First-principles data

At the DFT-PBEsol level, pyrargyrite Ag₃SbS₃ (R3c, #161) (-2.4% biaxial strain parallel to (0001)) shows a me* of 0.42 m_e. At the SCAN level, SrNbAsO₆ (P312, #149) shows a me* of 0.71 m_e. According to DFT-PBEsol, spinel CdAl₂S₄ (Fd3̄m, #227) (remark: doubtful: the result may have an error that comes from the set-up or the analysis) has a me* of 0.34 m_e. At the DFT-PBE level, Ba₃HfTi₂O₉ (Pmm2, #25) shows a me* of 0.82 m_e. According to DFT-PBEsol, Ga3B3N5As (Cm) (+1.6% uniaxial strain along [100]) has a me* of 0.39 m_e. According to optB88-vdW, ordered Hf₀.₈Zr₀.₂Se₂ (P3̄m1, #164) (+1.2% biaxial strain parallel to (0001)) (remark: doubtful: the gap is so narrow that the bands may be inverted) has a me* of 0.51 m_e. At the DFT-PBEsol level, CSiO₄ (I4₁md, #109) (uniaxial strain ∥ [110]: +1.2%) shows a me* of 0.48 m_e. According to DFT-PBEsol, corundum-type In2O3 (R-3c) has a me* of 0.13 m_e. In experiments on In2O3 (cubic, Ia-3), the electron mass is 0.3 m_e.